At the N12 level, Cr(Nb) in KNbO3 (P4mm, #99) (16.7% Cr) (remark: doubtful) shows a calculated largest E_g near the Fermi energy of 0.454 eV.
At the GGA-PBEsol level, ZrMnCu4 (F-43m, #216) shows a calculated energy band gap of 0.00 eV.